DFT results

Formula	Case	Functional	Remark	Result
Si(111), with one H on each top Si atom	etch step (*Si)2SiBr2 → the surface without it + SiBr2(g) (SiBr2 leaving; once the site has reacted with 1 HBr), 1.15 nm² cell	r²SCAN+rVV10	not checked against measurements	reaction energy (to the adsorbed products, before desorption) 2.49 eV
gaseous CoF(iPr-amd)	name: (N,N'-diisopropylacetamidinato)fluorocobalt	B2GP-PLYP-D3(BJ)//ωB97X-D3(BJ)	not checked against measurements; spin-contaminated; an electronic state is unsure	vertical electron affinity -0.27 eV; anion vertical detachment energy 1.15 eV